Nb₂VO₄ [Pbcn] by r2SCAN+U => maximum on-site magnetic moment 2.22 μ_B, magnetization 0.00 T, lowest energy among non-FM spin configurations, referenced to FM -80.4 meV per magnetic atom
MgFeCu₂ [Cm] by r²SCAN (remark: the magnetic order is undecided) => maximum on-site magnetic moment 2.88 μ_B, magnetization 0.57 T, absolute spin polarisation at the Fermi level 24 %, lowest energy among non-FM spin configurations, referenced to FM 0.0 meV per magnetic atom
Zn₃MnVN₄ [C2] by r²SCAN => magnetic moment per atom 0.04 μB/atom
Mg₃IrO₆ [P2₁/c] by r²SCAN => ρ_calc 5.93 g/cm³, decomposition energy ΔE_d (compound minus competing phases) 53 meV/atom, cohesive energy (E_coh) 4.97 eV per atom
Ti₂SiN₄ [Pmma] by r2SCAN+rVV10 => ρ_calc 4.28 g/cm³, decomposition energy ΔE_d (compound minus competing phases) 81 meV/atom, cohesive energy (E_coh) 6.38 eV per atom, DOS at the Fermi level 0.08 per eV per atom
LuIrO₄ [P2₁/c] by r²SCAN => magnetization 0.00 T, lowest energy among non-FM spin configurations, referenced to FM -43 meV per magnetic atom
SrFe₂SiO₅ [Cc] by r2SCAN+U (remark: the magnetic order is undecided) => maximum on-site magnetic moment 3.53 μ_B, magnetization 0.00 T, lowest energy among non-FM spin configurations, referenced to FM -34 meV per magnetic atom
Ti₅SiSb₂ [I4/mcm] by r²SCAN => ρ_calc 6.14 g/cm³, decomposition energy ΔE_d (compound minus competing phases) -35 meV/atom, cohesive energy (E_coh) 4.85 eV per atom, DOS at the Fermi level 0.79 per eV per atom
YAu3S3 [Pbcm] by r2SCAN+rVV10 => heat of formation -0.86 eV per atom
Mn3Ir4 [R3] by r²SCAN => magnetic moment per atom 0.00 μB/atom
RbAgFeF₆ [Imm2] by r2SCAN+U => maximum on-site magnetic moment 4.01 μ_B, magnetization 0.00 T, lowest energy among non-FM spin configurations, referenced to FM -102 meV per magnetic atom
ZnAl3O5 [C2/c] by r²SCAN => ρ_calc 4.54 g/cm³, decomposition energy ΔE_d (compound minus competing phases) 68 meV/atom, cohesive energy (E_coh) 5.84 eV per atom